Simulation summary

## Mo7V5 (C2/m, no. 12), (100) surface, 19.4 Å thick
HSE results
electron work function: 4.65 eV

## Hf4SnGe (P4/mcc), (101) surface, 8.4 Å film
LDA results
electron work function: 3.61 eV